Calculated properties

EuCu$_{2}$Al$_{3}$ in P6/mmm
functional: HSE
calculated band-gap energy: 0.00 eV